With DFT (r2SCAN), we obtain for Mg2BeTe2Se [Cm] an E_f of -0.88 eV/atom.
With DFT (r2SCAN), we obtain for NiPt2Si3 [R3m] (-3% biaxial strain in the (11-20) plane, other dimensions held) a nearest-neighbor distance averaged over all atoms of 2.336 Å, a shortest Pt–X distance (X in the first shell) of 2.306 Å and a distance from Pt to its farthest first-shell neighbor of 2.616 Å.
With PBEsol+DMFT, we obtain for W3VSe8 [Pmm2] (-1% biaxial strain in the (010) plane) a largest long-lived d-shell local moment in the paramagnetic state of 0.379 μ_B, a maximum short-time (τ = 0) d-shell moment of 1.847 μ_B and a quasiparticle mass enhancement 1/Z of 1.254.
With PET-MAD-S 1.6+D3(BJ) (machine-learned potential), we obtain for Cd3Zn2SSe4 [Imm2] a lowest Γ-point phonon frequency excluding acoustic modes (imaginary reported as negative) of 36.60 cm-1.